Calculated properties

According to rev-vdW-DF2, RhCl(CO)2 adsorbed on Rh(211) precovered with 5.6 Al per nm² (1.07 nm² cell) (remark: a ligand is bound by another atom than usual; an adsorbed state may be short-lived; it may split as it lands) has a Bader net charge Q<sub>ads</sub> of -1.66 e, a ΔΦ<sub>ads</sub> of 0.53 eV and a highest harmonic wavenumber of the adsorbate of 1986 cm-1.

At the rev-vdW-DF2 level, SiH3N(CH3)2 adsorbed on Ni/Si-terminated NiSi(111) precovered with 7.8 Ni per nm² (1.16 nm² cell) (remark: an adsorbed state may be short-lived; it may split as it lands) shows a Bader net charge Q<sub>ads</sub> of 0.05 e, a ΔΦ<sub>ads</sub> of -0.62 eV and a highest harmonic wavenumber of the adsorbate of 3021 cm-1.

According to rev-vdW-DF2, Si2H6 adsorbed on Si-terminated PtSi(011) (axes b < a < c) precovered with 3.8 CH2CHCH2 per nm² (slab area 1.58 × 10⁻¹⁴ cm² per cell) has a Bader net charge Q<sub>ads</sub> of 0.00 e, a ΔΦ<sub>ads</sub> of 0.02 eV and a highest harmonic wavenumber of the adsorbate of 2167 cm-1.

At the rev-vdW-DF2 level, Ir(cod)Cp adsorbed on Ir(211) precovered with 7.7 CO per nm² (1.82 nm² cell, cod: 1,5-cyclooctadiene) shows a Bader net charge Q<sub>ads</sub> of 0.38 e, a ΔΦ<sub>ads</sub> of -1.15 eV and a highest harmonic wavenumber of the adsorbate of 3164 cm-1.

According to rev-vdW-DF2, HCOOH adsorbed on Mo(321) precovered with 1.8 acac per nm² (1.67 nm² cell, acac: acetylacetonate) (remark: the layer has a lower arrangement that the search missed) has a Bader net charge Q<sub>ads</sub> of -0.84 e, a ΔΦ<sub>ads</sub> of 0.08 eV and a highest harmonic wavenumber of the adsorbate of 3446 cm-1.

According to rev-vdW-DF2, NiCl<sub>2</sub> on Si-precovered (15.6 nm⁻²), Si-terminated NiSi<sub>2</sub>(111) (slab area 1.15 × 10⁻¹⁴ cm² per cell) (remark: an adsorbed state may be short-lived; it may split as it lands) has a Bader net charge Q<sub>ads</sub> of -1.45 e, a ΔΦ<sub>ads</sub> of 0.09 eV and a highest harmonic wavenumber of the adsorbate of 267 cm-1.

At the r²SCAN+rVV10 level, NH2 adsorbed on bare Ag(111) (coverage 0.87 per nm², intact) shows a sum of the net atomic Bader charges over the adsorbate of -0.43 e, a change in work function on adsorption (ΔΦ) of -0.19 eV and a magnitude of the net Hirshfeld spin moment on the adsorbate of 0.00 μB.

According to rev-vdW-DF2, H<sub>2</sub> adsorbed on an aluminum-terminated Al<sub>3</sub>Ti(110) slab precovered with 11.4 chlorine atoms per nm² (slab area 1.4 × 10⁻¹⁴ cm² per cell) (remark: the surface itself rearranges; an adsorbed state may be short-lived; the layer has a lower arrangement that the search missed; may include a further rebuilding of the surface) has a Bader net charge Q<sub>ads</sub> of 0.00 e, a ΔΦ<sub>ads</sub> of 0.01 eV and a highest harmonic wavenumber of the adsorbate of 4283 cm-1.

At the rev-vdW-DF2 level, Ni(CH<sub>3</sub>)Cl on the Al-terminated (100) surface of NiAl shows a Bader net charge Q<sub>ads</sub> of -2.46 e, a work function change upon adsorption at one adsorbate per 1.0 nm² of 0.16 eV and a highest harmonic wavenumber of the adsorbate of 3006 cm-1.

According to r²SCAN+rVV10, C<sub>2</sub>H<sub>4</sub> on GaN(0001) terminated by a 3:1 mix of NH<sub>2</sub> and NH<sub>3</sub> on the top Ga atoms (molecular adsorbate, areal density 0.95 nm⁻²) (remark: the slab has an unscreened polarization field) has a sum of the net atomic Bader charges over the adsorbate of 0.01 e and a change in vacuum level on adsorption of -0.07 eV.

According to rev-vdW-DF2, AlCpCl adsorbed on Al/Ru-terminated RuAl(110) (remark: an adsorbate's ring lies on the surface, and has nearly left its metal; some starts fell apart, so it may be short-lived) has a Bader net charge Q<sub>ads</sub> of 0.08 e, a work function change upon adsorption at one adsorbate per 1.01 nm² of 0.03 eV and a highest harmonic wavenumber of the adsorbate of 3086 cm-1.